Formula  Space group  Functional  Static dielectric constant
BeZnCd4S6  Cm  PBEsol  9